First-principles data

Formula, Symmetry, Method, Colour CIELAB (L*), Colour CIELAB (a*), Colour CIELAB (b*), Colour CIELAB (C*)
Ir3Te4S2, C2/m, r²SCAN, 73, 1, -4, 4
intermetallic Pd2Pt4Au, C2/m, r²SCAN, 89, 0.00, 4, 4
intermetallic YCoAl11, C2/m, r²SCAN, 87, 1, 0.00, 1
intermetallic Ta2WCr, P4/mmm, r²SCAN, 76, 1, -1, 1
intermetallic V2CuAl, I4/mmm, r²SCAN, 78, 1, -4, 4
intermetallic Y2Au4InAl3, P-4m2, r²SCAN, 73, 7, 1, 7
WPt, Amm2, r²SCAN, 81, 0.00, 1, 1
LaYGaSi (lanthanum yttrium gallium silicide), Amm2, r²SCAN, 73, 2, -2, 3
Y2Ni3IrP4 (yttrium nickel iridium phosphide), P-4m2, r²SCAN, 76, -1, -1, 1
Y2FeAgC (yttrium iron silver carbide), P4/mmm, r²SCAN, 73, -2, 1, 3
NbCrSi4 (niobium chromium silicide), C2/m, r²SCAN, 76, -2, 1, 2
Mg2Ir2Ga, Immm, r²SCAN, 79, 1, 6, 6